Calculated properties

At the r2SCAN+rVV10 level, a Cr (111)/rhombohedral InSe (0001) stack, lattice match 2 shows a shortest film–substrate distance of 2.44 Å and an interface dipole potential of -1.58 eV.

At the r2SCAN+rVV10 level, a NbAs2 (10-1)/LaP (100) stack shows a shortest film–substrate distance of 2.33 Å and an interface dipole potential of 1.67 eV.

At the r2SCAN+rVV10 level, Pnma NiSi(111) on F-43m InAs(100) shows a shortest film–substrate distance of 2.28 Å and an interface dipole potential of 0.0513 eV.

According to r2SCAN+rVV10, a TaN (10-10) (P-6m2)/In2O3 (110) stack has a shortest film–substrate distance of 1.85 Å and an interface dipole potential of 1.47 eV.

At the r2SCAN+rVV10 level, a RuAl (100)/NiO (100) stack shows a shortest film–substrate distance of 1.86 Å and an interface dipole potential of 0.107 eV.

At the r2SCAN+rVV10 level, a hexagonal YSi2 (10-10)/AlInAs2 (112) [zincblende (110)] stack, lattice match 2 shows a shortest film–substrate distance of 2.41 Å and an interface dipole potential of 0.175 eV.

At the r2SCAN+rVV10 level, a CoGe (100)/tetragonal GeO2 (110) stack shows a shortest film–substrate distance of 1.91 Å and an interface dipole potential of -1.17 eV.

According to r2SCAN+rVV10, a Hf (0001)/Sc2O2S (0001) stack has a shortest film–substrate distance of 2.14 Å and an interface dipole potential of 1.58 eV.

According to r2SCAN+rVV10, an YSi (010)/TeO2 (101) stack, lattice match 2 has a shortest film–substrate distance of 2.12 Å and an interface dipole potential of -1.43 eV.

At the r2SCAN+rVV10 level, Pm-3m TbMg(111) on P42/m La2Pd2O5(110) shows a shortest film–substrate distance of 1.99 Å.

According to r2SCAN+rVV10, P213 CoSi(100) on Fd-3m ZnGa2O4(100) has a shortest film–substrate distance of 1.68 Å and an interface dipole potential of -1.11 eV.

At the r2SCAN+rVV10 level, F-43m CuI(110) on Fd-3m C(110) shows a shortest film–substrate distance of 2.08 Å.

According to r2SCAN+rVV10, a BaF2 (111)/Si (111) stack has a shortest film–substrate distance of 1.74 Å.

At the r2SCAN+rVV10 level, a trigonal GeO2 (10-10)/MgPdF6 (0001) stack shows a shortest film–substrate distance of 1.72 Å.

At the r2SCAN+rVV10 level, a RuO2 (101)/monoclinic Al2O3 (100) stack shows a shortest film–substrate distance of 1.85 Å and an interface dipole potential of 0.204 eV.

According to r2SCAN+rVV10, a Nb5B6 (010)/Sr3SiO5 (101) stack has a shortest film–substrate distance of 1.94 Å and an interface dipole potential of 1.91 eV.